Simulation summary

27R-silicon carbide, -3% uniaxial strain parallel to [1-100] by DFT-HSE06 → ⟨ε_⊥⟩ 0.470 %
trigonal titanium tantalum carbide (TiTa5C6) in P-3m1 by rSCAN → atomic volume 11 Å³/atom
orthorhombic niobium zirconium carbide (NbZr2C) in Cmcm, biaxially strained by +3% in the (010) plane by DFT-PBEsol → atomic volume 17 Å³/atom
hexagonal Ti-Cu-Al compound TiCu2Al in P63/mmc by DFT-PBEsol → bulk modulus K 144 GPa
monoclinic sodium lithium selenide (Na2LiSe3) in Cm by r2SCAN+D3(BJ)-ATM (remark: doubtful: it includes the strain energy of another functional's geometry) → E_f -1.0 eV/atom
Ta2VSi6 in C222 by OFR2 → electronic density of states near the Fermi level (within about 0.2 eV) 0.378 states/eV per atom
Hg4ZnSTe4 in Cm by DFT-r2SCAN → average distance from Hg to its 4 nearest neighbors 2.793 angstrom
La4Ag3Zn in P4/mmm, at 2 GPa by DFT-r2SCAN → electronic density of states near the Fermi level (within about 0.2 eV) 0.870 states/eV per atom
pyrite-type silicon diarsenide by DFT-r2SCAN → electronic density of states near the Fermi level (within about 0.4 eV) 0.149 states/eV per atom
tetragonal Hf-Ag-Ga compound Hf3AgGa2 in P4/mmm by DFT-PBEsol → lowest optical phonon frequency at Γ (imaginary shown as negative) 65.94 cm-1
trigonal Sn2S2SeTe in P3m1, -0.5% uniaxial strain parallel to [1-100] by rVV10 → electronic density of states near the Fermi level (within about 0.2 eV) 0.273 states/eV per atom, energy difference ΔE with respect to the unstrained lattice 0.117 meV per atom, uniaxial tensile stress (negative in compression) -0.278 GPa
LiNbO3-type zinc metagermanate in R3c by DFT-HSE06 → E_f -1.6 eV/atom